First-principles data

a shorted capacitor of polar (Pca21) Hf0.5Zr0.5O2 (001) between W(110) electrodes, 8 cation planes thick, ordered alloy, bcc W strained to fit the film, abrupt single-domain model, polarization counted from cubic fluorite, with Zr in place of all the outermost cations at its top interface by LDA on r²SCAN+rVV10 geometries (remark: not checked against measurements; such voltages were far off in lab checks, mostly with the wrong sign) => built-in potential difference at zero D field (electron SBH, top minus bottom) 0.04 V
short-circuited TiN(111)/Pca2_1-HfO₂(001)/TiN(111) heterostructure with each electrode terminated by its Ti plane, 8 cation planes thick, rock-salt TiN strained to fit the film, abrupt single-domain model, polarization counted from cubic fluorite, with 1/2 O removed for each outermost cation at its top interface by RPBE on r²SCAN+rVV10 geometries (remark: not checked against measurements; electrons in the film probably pin an interface's barrier; such voltages were far off in lab checks, mostly with the wrong sign) => built-in potential difference at zero D field (electron SBH, top minus bottom) -0.34 V
short-circuited TiN(111)/Pca2_1-ZrO₂(001)/TiN(111) heterostructure with each electrode terminated by its Ti plane, 8 cation planes thick, rock-salt TiN strained to fit the film, abrupt single-domain model, polarization counted from cubic fluorite, with 1/2 O removed and 1/2 F added for each outermost cation at its top interface by TASK on r²SCAN+rVV10 geometries (remark: not checked against measurements; a band edge is near the Fermi level in r2SCAN+rVV10, so carriers may spill into the film; electrons in the film probably pin an interface's barrier; such voltages were far off in lab checks, mostly with the wrong sign) => built-in potential difference at zero D field (electron SBH, top minus bottom) 0.30 V